Computed values

[DFT-r2SCAN] Lu2CoAl3 (P63/mmc), (10-11) surface, ending in half a plane of Lu over Al and, on the other side, ending in half a plane of Lu over Lu and 2 Al: avg. surface energy γ_s = 1.67 J m⁻², mean direction-averaged surface stress (tensile positive) = 1.6 N/m
[r2SCAN+rVV10] La2Al2I (P63/mmc), (0001) surface, ending in I over La and, on the other side, ending in La over Al: avg. surface energy γ_s = 0.70 J m⁻², mean direction-averaged surface stress (tensile positive) = 0.1 N/m
[DFT-r2SCAN] orthorhombic Sr2Rh5B4 (Fmmm, no. 69), (001) facet, terminated by 2 Rh over Sr and, on the other side, terminated by Sr over 2 B: avg. surface energy γ_s = 2.08 J m⁻², mean direction-averaged surface stress (tensile positive) = 1.1 N/m
[DFT-r2SCAN] La12YSn3 (P4/mmm), (100) surface, ending in La4YSn3 over 8 La and, on the other side, ending in 8 La over La4YSn3: avg. surface energy γ_s = 0.76 J m⁻², mean direction-averaged surface stress (tensile positive) = 1.1 N/m
[DFT-r2SCAN] Ti4TaC4 (I4/m), (110) surface, ending in Ta over TiC and, on the other side, ending in TiC over C: avg. surface energy γ_s = 3.02 J m⁻², mean direction-averaged surface stress (tensile positive) = 1.3 N/m
[DFT-r2SCAN] tetragonal CaY4Ag5 (P4/mmm, no. 123), (001) facet, terminated by Ca over Ag and, on the other side, terminated by Ag over Y: avg. surface energy γ_s = 0.95 J m⁻², mean direction-averaged surface stress (tensile positive) = 0.4 N/m
[DFT-r2SCAN] rhombohedral Co4GaGe3 (R3, no. 146), (11-20) facet, terminated by Ge over CoGa and, on the other side, terminated by Ge over CoGe: avg. surface energy γ_s = 1.40 J m⁻², mean direction-averaged surface stress (tensile positive) = 3.6 N/m
[DFT-r2SCAN] 1H-CaAlSi (P-6m2, no. 187), (10-11) facet, terminated by Al over Ca and, on the other side, terminated by Si over Ca: avg. surface energy γ_s = 0.82 J m⁻², mean direction-averaged surface stress (tensile positive) = 0.8 N/m
[DFT-r2SCAN] ThCr2Si2-type HoIr2Si2, (101) facet, terminated by Ho over Ir and, on the other side, terminated by Ir over Si: avg. surface energy γ_s = 2.28 J m⁻², mean direction-averaged surface stress (tensile positive) = 0.9 N/m
[DFT-r2SCAN] UFe4P12 (Im-3), (310) surface, ending in 2 P over U (out of UFe2), P, 2 P and 2 Fe and, on the other side, ending in P over 2 P, 2 Fe (out of UFe2), 2 P, P and P: avg. surface energy γ_s = 1.75 J m⁻², mean direction-averaged surface stress (tensile positive) = 0.3 N/m
[r2SCAN+rVV10] monoclinic La3Y2ScTe6 (C2/m, no. 12), (001) facet, terminated by Te over Sc and, on the other side, terminated by La over Te: avg. surface energy γ_s = 0.96 J m⁻², mean direction-averaged surface stress (tensile positive) = 0.7 N/m
[DFT-r2SCAN] layered perovskite BaLa2In2O7, (100) facet, terminated by a half layer of O over 2 O: avg. surface energy γ_s = 1.14 J m⁻², surface LUMO depth below the bulk conduction band minimum = 0.57 eV, mean direction-averaged surface stress (tensile positive) = 0.4 N/m
[DFT-r2SCAN] TaRu (P4/mmm), (100) surface, ending in Ta over Ru and, on the other side, ending in Ru over Ta: avg. surface energy γ_s = 2.89 J m⁻², mean direction-averaged surface stress (tensile positive) = 2.1 N/m
[DFT-r2SCAN] monoclinic Mn3Au11 (C2/m, no. 12), (001) facet, terminated by Au over Au, Mn, Au, Au, Au, Au, Mn, Au, Au, Au and Mn and, on the other side, terminated by Au over Au, Mn, Au, Au, Au and Mn: avg. surface energy γ_s = 1.19 J m⁻², mean direction-averaged surface stress (tensile positive) = 1.3 N/m
[DFT-r2SCAN] monoclinic CoZr2S4 (Cm, no. 8), (100) facet, terminated by Co over Co and 4 S and, on the other side, terminated by 4 S over 4 Zr, 4 S and Co: avg. surface energy γ_s = 0.32 J m⁻², mean direction-averaged surface stress (tensile positive) = -0.2 N/m
[r2SCAN+rVV10] monoclinic Zn2Sn2Sb3As (C2, no. 5), (110) facet, terminated by Sb over Zn and, on the other side, terminated by Zn over As: avg. surface energy γ_s = 0.71 J m⁻², mean direction-averaged surface stress (tensile positive) = 1.1 N/m
[DFT-r2SCAN] Zn3BeS4 (I-42m), (110) surface, ending in S over 2 Zn and, on the other side, ending in ZnBeS2 over S: avg. surface energy γ_s = 0.58 J m⁻², mean direction-averaged surface stress (tensile positive) = 0.3 N/m
[DFT-r2SCAN] monoclinic In7GaO12 (C2/c, no. 15), (001) facet, terminated by In over In2O6 and, on the other side, terminated by InO2 over InGaO2: avg. surface energy γ_s = 1.32 J m⁻², height of occupied surface states above the valence-band maximum (VBM) = 0.35 eV, mean direction-averaged surface stress (tensile positive) = 1.3 N/m
[DFT-r2SCAN] orthorhombic Y2NbRu2 (Immm, no. 71), (101) facet, terminated by Nb over Y and, on the other side, terminated by Y over 2 Ru: avg. surface energy γ_s = 1.86 J m⁻², mean direction-averaged surface stress (tensile positive) = 1.8 N/m
[r2SCAN+rVV10] monoclinic MgSnAsP (Cc, no. 9), (110) facet, terminated by Mg over P and, on the other side, terminated by As over Mg, As and Sn: avg. surface energy γ_s = 1.02 J m⁻², mean direction-averaged surface stress (tensile positive) = 1.8 N/m
[DFT-r2SCAN] tetragonal V2CrGe (P42/mmc, no. 131), (101) facet, terminated by 2 Ge over VCr and, on the other side, terminated by VCr over 2 V: avg. surface energy γ_s = 2.48 J m⁻², mean direction-averaged surface stress (tensile positive) = 1.1 N/m
[DFT-r2SCAN] MnPd4 (I4/m), (110) surface, ending in half a plane of Pd over Mn and, on the other side, ending in half a plane of Pd over Pd, Pd and Pd: avg. surface energy γ_s = 1.86 J m⁻², mean direction-averaged surface stress (tensile positive) = 1.6 N/m
[DFT-r2SCAN] monoclinic W2NiP3 (C2/m, no. 12), (20-1) facet, terminated by P over W and, on the other side, terminated by P over P and W2Ni: avg. surface energy γ_s = 1.91 J m⁻², mean direction-averaged surface stress (tensile positive) = 2.2 N/m
[DFT-r2SCAN] Zr4Pd2O (Fd-3m), (111) surface, ending in Zr3O over Pd and, on the other side, ending in Pd over 3 Zr: avg. surface energy γ_s = 1.85 J m⁻², mean direction-averaged surface stress (tensile positive) = 1.6 N/m